Calculated properties

Q: What does PBEsol ΔSCF on r2SCAN+rVV10 geometries give for a surface O atom (bonded to 2 Si, and to Al of the adsorbate; 1.9 Å below the adsorbate-free surface's top heavy atom) beside reacted AlMe3 (split into C2H6Al (on O) and CH3 (on Si)) on dried amorphous SiO<sub>2</sub> surface with strained, exposed Si and a free OH density of 1.4 nm⁻² (coverage 0.69 per nm²) (remark: its lab check passed, but had no case like this; one small patch, and a learned potential made the glass; the surface is metastable, as it has a lower form; other products may be lower)?
A: The O 1s BE (vs. E<sub>vac</sub> of the adsorbate-free surface, one-point calibration to experiment) is 538.90 eV and the O 1s CLS relative to the substrate component is 0.72 eV.